Calculated properties

r2SCAN shifted to the HSE06 gap gives CuMg2F6 (space group P4_2/mnm) a photon energy at which the direct absorption coefficient reaches 1 μm⁻¹ of 6.29 eV, a calculated offset of the absorption onset above the band gap of 1.78 eV, a photon energy at which the direct absorption coefficient reaches 10 μm⁻¹ of 6.35 eV, an α at 589 nm (direct transitions only) of 0.00 per μm and a photovoltaic efficiency limit of a 0.5 μm film from direct optical transitions of 0.0 %.
DFT (r2SCAN) gives MnPt15Zn4 (space group P4/mmm) a Mn local moment of 4.02 μB.